1. Pb₇Sn₂₄Te₃₂Zn (space group R3m): HSEsol E_form -0.3 eV/atom
2. In4S5 (space group C2/m): r2SCAN E_form -0.7 eV/atom